Computed values

Crystal & Symmetry & System & Method & Remark & Result \\
\hline
diamond cubic Si & Fd-3m & complex of substitutional platinum and hydrogen in an interstitial position, charge 0, spin 1/2, about Cs symmetry, nucleus: Si with 3 Si at 2.33 to 2.38 Å, 1 H at 2.35 Å and 1 Pt at 2.37 Å, 2.37 Å from the atom with the most spin, mean of 2 alike & HSE06 & - & net unpaired spin inside the atomic Voronoi polyhedron 0.161 electrons; atomic s spin population ρs (PAW sphere) 0.007 electrons; integrated p spin density inside the atomic PAW sphere 0.061 electrons; Nd↑ − Nd↓ in the atom's PAW sphere 0.002 electrons \\
clean Cu(111) & - & tetrakis(ethylmethylamido)hafnium adsorbed on a full inhibitor layer of butanethiol (bound by BuSH → C4H9S* + ½ H2; 6.1 per nm²), in-plane cell area 1.48 nm², pressure of the gas 10 Pa & transition-state theory on r2SCAN+rVV10 & not checked against measurements; with estimated vibrations & log10 of the equilibrium site occupancy (fraction of sites) by the intact molecule at 250 °C, neglecting reactions -11.9 \\
YAuPb & F-43m & r2SCAN structure & r2SCAN + SOC + Boltzmann transport with a constant mean free path & the same calculation in r2SCAN missed its lab check; its Fermi surface is small, so slight doping could change this greatly; it has a gap, or nearly one, in some functional, so may be no metal; the mean Hall coefficient's sign depends on the scattering that is assumed & initial slope dρ_H/dB of the ordinary Hall resistivity at 295 K (negative if electron-like) -36.2 ×10⁻¹⁰ m³/C \\
isolated neutral Rb–Hg atom pair & - & zero of energy at infinitely separated atoms, lowest electronic state obtained & scalar-relativistic PBE0 & not checked against measurements & pair potential V(r) at r = 1.4 Å 50.83 eV; pair potential V(r) at r = 1.5 Å 35.28 eV; pair potential V(r) at r = 1.6 Å 24.85 eV; pair potential V(r) at r = 1.8 Å 12.89 eV; pair potential V(r) at r = 2 Å 7.065 eV; pair potential V(r) at r = 2.2 Å 4.046 eV \\
one F atom replacing one O atom in amorphous In-Zn oxide (In:Zn atomic ratio 2:1) & - & at an O site with original bond lengths of 2.11, 2.14 and 2.16 Å (In–O) and 2.39 Å (Zn–O) & HSE06 & a learned potential made the glass; not checked against measurements; one site in one model & V_O filling energy per ½F2 (charge 0 vacant, +1 occupied, εF at the CBM, negative if energy is released) -5.50 eV; V_O filling energy per ½F2 (charge +2 vacant, +1 occupied, εF at the CBM, negative if energy is released) -3.54 eV \\
isolated neutral C–Sr atom pair & - & lowest-energy electronic solution found, classical scattering integral over the repulsive part of the pair potential, Sr impact on C at rest, energy as E_lab & scalar-relativistic r2SCAN & not checked against measurements & nuclear stopping cross section at 829 eV 443 eV Å²; nuclear stopping cross section at 2488 eV 764 eV Å²; nuclear stopping cross section at 8295 eV 1150 eV Å²; nuclear stopping cross section at 24885 eV 1480 eV Å² \\
RhAl(110) slab with one Cu atom substituted at the Rh site 0.2 Å below its Al/Rh-terminated surface & - & - & r2SCAN+rVV10 on rescaled rev-vdW-DF2 geometries & the same calculation in rev-vdW-DF2 missed its lab check on pure metals & E_sub (Cu replacing Rh, solid Cu and Rh as references) 1.19 eV; seg. energy (ref. like site at depth 4.3 Å, negative favors this site) -0.95 eV \\
gaseous CF2I2⁻ & - & doublet, anion of: difluorodiiodomethane & ωB97X-D3(BJ) & - & least positive Hirshfeld spin population of any iodine atom 0.36; maximum Hirshfeld atomic spin population for I 0.37 \\
reaction Si(CH3)(N(C(CH3)(NCH3))(CH3))* → SiN(C(CH3)(NCH3))(CH3)* + CH3* on Co(0001) & - & - & r2SCAN+rVV10//rev-vdW-DF2 & the same calculation in rev-vdW-DF2 missed its lab check & activation energy from the adsorbed reactant 1.26 eV \\
MgCl2 (10-14) surface & - & reaction Mg* + CH3CN(g) → Mg(CH3CN)* at a top Mg atom (originally bonded to 5 Cl), 1.56 nm² slab cell & RPBE//r2SCAN+rVV10 & not checked against measurements & reaction energy of ligand uptake -0.47 eV \\
B4C & Cm & interstitial Cl & r2SCAN & this charge state isn't settled & Bader charge of the Cl atom in charge state +1 -0.96 e; Bader charge of the Cl atom in charge state -2 -0.87 e; Bader charge of the Cl atom in charge state -3 -0.92 e \\
Mg in the Σ11 (332) symmetric grain boundary with a [1-10] tilt axis in bcc Mo & - & substitutional solute on the Mo site, 1.07 atoms nm⁻² & PBEsol + Landauer transport & the same calculation in r2SCAN missed its lab check on pure metals' clean boundaries; may not be converged & ΔRA relative to the clean boundary -0.017 fΩ m²; Sharvin-corrected specific resistance 0.869 fΩ m²; mean reflection coefficient for electrons 52.0 %; Landauer conductance per unit area 0.5986 ×10¹⁵ S/m² \\